First-principles data

crystal; symmetry; functional; remark; net magnetization [μB/atom]
bismuth sulfide iodide; I4/m, no. 87; r²SCAN; -; 0.0
MgSiO2(OH)2; P21/c, no. 14; HSE06+D3; -; 0.0
Sm3FeO6; Cmc21, no. 36; r2SCAN+U; 4f moments left out; 0.5
CaMnIrO6; P-31c, no. 163; r²SCAN; -; 0.0